Task: estimate the HSE06 with independent particles, at long wavelengths result for Cs2LiAlAsP in C2/m (wavelength: 450).
Answer: n(0) (HSE06, IPA) 2.51 and HSE06 independent-particle birefringence in the long-wavelength limit 0.112

Q: What does HSE06 with independent particles, at long wavelengths give for Cu1 Li1 O2 in No. 12 (wavelength: 589)?
A: The n(0) (HSE06, IPA) is 2.33 and the HSE06 independent-particle birefringence in the long-wavelength limit is 1.002.

Q: What does HSE06 with independent particles, at long wavelengths give for Cs2 F10 K2 Mg3 in No. 139 (wavelength: 589)?
A: The n(0) (HSE06, IPA) is 1.47 and the HSE06 independent-particle birefringence in the long-wavelength limit is 0.002.